Crystal & Space group & Functional & Energy of mixing from NaGaGeS4 and NaGaGeSe4 in the I-4 structure [meV/atom] \\
\hline
Ga1 Ge1 Na1 S2 Se2 & C2 & B3LYP & -0.311 \\